When an O atom (bonded to 2 In and 1 Ga; to 2 In and 2 Ga without the defect; 2.38 Å from the defect) at an O vacancy holding one H (charge +1; as H on metal; the missing O was bonded to 3 Ga; nearest metals Ga at 2.0 Å, Ga at 2.1 Å, Ga at 2.2 Å, In at 3.5 Å and In at 3.7 Å) in amorphous InGaO_x (In/Ga = 1/5) is calculated with r2SCAN (remark: such values missed their lab check; a learned potential made the glass), the NQCC C_Q for ¹⁷O is -5.47 MHz and the EFG asymmetry parameter η is 0.57.
When an O atom (bonded to 1 In, 1 Ga and 1 Zn; 2.18 Å from the defect) at interstitial H (charge +1; as a hydroxyl; nearest metals Zn at 2.3 Å, Zn at 2.5 Å, Zn at 2.8 Å, Ga at 3.1 Å and Zn at 3.1 Å) in amorphous oxide with a metal composition of In:Ga:Zn = 3:1:2 is calculated with HSE06 on r2SCAN geometries (remark: such values missed their lab check; a learned potential made the glass), the NQCC C_Q for ¹⁷O is 4.54 MHz.